The band of the Si-O stretch of O bonded to Ga and Si (mixed with the Ga-O stretch of O bonded to Ga and Si; one mode per cell) at the reacting site after the step Ga-O-H* + HfCl4 → Ga-O-HfCl3* + HCl (earlier: GaMe3 binds at O-H and loses Me as CH4, then H2O replaces the grafted group's Me with OH, releasing CH4 (twice)) on SiO2(101) (α-cristobalite, 4.9 single silanols/nm²) (supercell cross-section 1.6 nm²) was studied in DFT-PBEsol (remark: not checked against measurements; another conformer than in r2SCAN+rVV10; the product may have lower forms), where its IR intensity per cell with the field normal to the surface equals 180 km/mol.